{"formula": "orthorhombic C8O4S2", "sg": "Pca21", "xc": "rVV10", "theoretical smallest direct gap [eV]": 1.301}
{"formula": "Sc2In3BN6", "sg": "P3m1", "xc": "GW (G0W0 from r2SCAN)", "theoretical smallest direct gap [eV]": 1.453}
{"formula": "monoclinic Rb2SnSeTe", "sg": "P21/m", "xc": "r2SCAN50", "theoretical smallest direct gap [eV]": 3.357, "median energy of the optical transitions [eV]": 6.273}
{"formula": "monoclinic C14H8Se2", "sg": "P21/c", "case": "+1% (100) biaxial strain", "xc": "HSE06+D3(BJ)", "theoretical smallest direct gap [eV]": 3.153, "hole mass (harmonic mean over directions) [m_e]": 3.050}